Calculated properties

| Compound | Symmetry | System | Method | Remark | Result |
|---|---|---|---|---|---|
| BaIr2BAs | I4mm | - | DFT (r2SCAN) | - | out-of-plane (c-axis) ρλ product 29.76 10⁻¹⁶ Ω m² |
| LiCu6Ge | P-6m2 | on the lattice of PdCu6Ge | hybrid DFT (HSE06) | - | N(E) within ~0.2 eV of E_F 0.228 states/eV per atom |
| Ba4Ge2S7Se | P1 | - | hybrid DFT (HSE06) | doubtful | harmonic mean of the directional hole effective masses 0.573 mₑ |
| B3InP3Sb | R3m | - | PET-OMAD-S (machine-learned potential) | - | minimum optical phonon frequency ω_min at the Γ point (imaginary modes negative) 54.96 cm⁻¹ |